First-principles data

1. C11H12FIN4O3 [P1, no. 1]: rVV10 (remark: doubtful: the cell isn't fully relaxed) electron effective mass 1.94 m_e
2. GaSF [P3m1], at 1 GPa: r²SCAN+D3(BJ) electron effective mass 0.28 m_e
3. Rb4F3Br [Pmmm, no. 47]: DFT-PBEsol electron effective mass 0.45 m_e
4. rhombohedral BiFeO3 [R3c, no. 161], [1-100]–[0001] shear strain: +4.5%: DFT-PBEsol (remark: doubtful) electron effective mass 5.21 m_e
5. Ba2SOCl2 [C2, no. 5], keeping the Ca2SOCl2 lattice: rev-vdW-DF2 electron effective mass 0.77 m_e
6. WMo3S6Se2 [Imm2, no. 44], P = 0.5 GPa: GFN1-xTB (tight binding) (remark: doubtful: it relaxed to a cell whose proportions differ from the given one's by over 8%) electron effective mass 0.83 m_e
7. K2PdHg2Cl8 [C2/m, no. 12]: DFT (r2SCAN) (remark: doubtful) electron effective mass 1.68 m_e
8. MgVSbO6 [Cm]: mBJ (remark: doubtful) electron effective mass 4.91 m_e
9. C18H10Cl2O2S2 [P-1, no. 2]: r²SCAN+rVV10 (remark: doubtful) electron effective mass 5.36 m_e
10. SrAg2GeS4 [Pmn21, no. 31], +3% biaxial (100) strain at constant perpendicular cell length: DFT (r2SCAN) electron effective mass 0.23 m_e
11. Cs2SiS3 [C2/m, no. 12], uniaxial strain ε = +3% along [100]: DFT (r2SCAN) electron effective mass 1.36 m_e
12. C4H10F4GeS2 [P21/c, no. 14], P = 6 GPa: rVV10 (remark: doubtful: two programs disagree under rVV10) electron effective mass 3.54 m_e
13. Li2MgZnN2 [R3m, no. 160]: DFT-PBEsol electron effective mass 0.19 m_e
14. BaGa2Se4 [Cccm], +2.25% biaxial strain in the (010) plane: vdW-DF2 electron effective mass 0.42 m_e
15. SiO2 [I-42d, no. 122], P = 6 GPa: DFT-PBEsol electron effective mass 0.49 m_e; vs observed: SiO2 (amorphous): electron mass 0.5 m_e (film, tunnelling effective mass, thermally grown thin oxide, Fowler-Nordheim tunnelling)
16. Al6PAs2Sb3 [Cm, no. 8]: DFT (LDA) electron effective mass 0.12 m_e
17. CsO2I [C2/c, no. 15]: DFT-PBEsol (remark: doubtful) electron effective mass 1.71 m_e
18. C6H18Si2S [C2/c, no. 15]: SG4 electron effective mass 0.55 m_e
19. SrO [P63/mmc, no. 194], under biaxial strain of -1% in the (11-20) plane: DFT (r2SCAN) (remark: doubtful) electron effective mass 0.72 m_e; vs observed: unstrained SrO (Fm-3m): electron mass 0.77 m_e (polaron, Hall mobility)
20. MgAl2GeO6 [R3, no. 146]: DFT (r2SCAN) electron effective mass 0.43 m_e
21. CdAlCl5 [Immm, no. 71]: DFT-PBEsol electron effective mass 0.25 m_e
22. Ca4AsSe2Cl [I4/mmm, no. 139]: TPSS (remark: doubtful) electron effective mass 0.41 m_e
23. S7O6F30 [R-3, no. 148]: r²SCAN+rVV10 electron effective mass 2.28 m_e
24. Sr2ZrSnO6 [C2/m, no. 12]: DFT (r2SCAN) electron effective mass 0.53 m_e
25. Ge7Si5 [Pm]: DFT (LDA) (remark: doubtful) electron effective mass 0.26 m_e
26. C2H6Cd [P21/c, no. 14]: rVV10 electron effective mass 0.80 m_e
27. C5H5FBrN [P21/m, no. 11], P = 6 GPa: HSE06+D3 electron effective mass 1.26 m_e
28. Ti5Pt4NiGe5 [R3m, no. 160], P = 6 GPa: DFT (r2SCAN) electron effective mass 2.32 m_e
29. As2O3 [R3m, no. 160], uniaxial strain ε = -3% along [1-100]: rVV10 (remark: doubtful: it relaxed to a cell whose proportions differ from the given one's by over 8%) electron effective mass 0.44 m_e
30. CdSbI [P21/m]: r²SCAN+D3(BJ) (remark: doubtful) electron effective mass 0.17 m_e
31. Pb2MgSn2Te5 [R-3m, no. 166]: DFT-PBEsol (remark: doubtful: the gap is so narrow that the bands may be inverted) electron effective mass 0.14 m_e
32. HgPbZn2S3Se [Cm, no. 8]: DFT (r2SCAN) electron effective mass 0.30 m_e